Computed values

Ta$_2$AlLaO$_8$ (C2) | GGA-PBE | V/N 13.5 A^3/atom
GaRbH$_4$ (I-4m2) | DFT-LDA | V/N 14.9 A^3/atom